{"formula": "Y4B3C4", "sg": "P-1", "xc": "r2SCAN meta-GGA", "reflectance (450 nm) [%]": 30, "reflectance (550 nm) [%]": 32, "reflectance (633 nm) [%]": 32, "reflectance (650 nm) [%]": 32}
{"formula": "AlBa2SbSe5", "sg": "Cmc21", "xc": "r2SCAN+rVV10", "electron density of states mass [m_e]": 1.8, "effective density of conduction states at 300 K [per cm³]": 6.1e+19, "distance to the next conduction band [eV]": 0.00, "hole mass [m_e]": 0.86, "hole density of states mass [m_e]": 1.6, "effective density of valence states at 300 K [per cm³]": 4.9e+19}
{"formula": "CuRh2V", "sg": "Pmmn", "xc": "r2SCAN meta-GGA", "absorption of a small sphere in water (400 to 700 nm) [μm²/μm³]": 6.6, "absorption of a small sphere in water (700 to 1350 nm) [μm²/μm³]": 2.5}
{"formula": "AgCrS4Zr", "sg": "P2/m", "xc": "r2SCAN meta-GGA", "net moment [μB per atom]": 0.00}